DFT (r2SCAN) run on SrYSi4 in I-4m2, #119 finished: net magnetization = 0.0 Bohr magnetons per atom
hybrid DFT (HSE06) run on Rb2TcCl6 in Fm-3m finished: calculated direct gap E_g^dir = 3.31 eV
DFT (r2SCAN) run on HfCu2P2 in P-3m1, #164 finished: density = 8.03 g/cc, energy above the lowest-energy combination of other phases = -64 meV atom⁻¹, cohesive energy = 4.90 eV atom⁻¹, total DOS at the Fermi energy = 0.10 per eV per atom
r²SCAN+U run on Ba2CrO4 in Cmce, #64 finished: formation energy = -2.7 eV atom⁻¹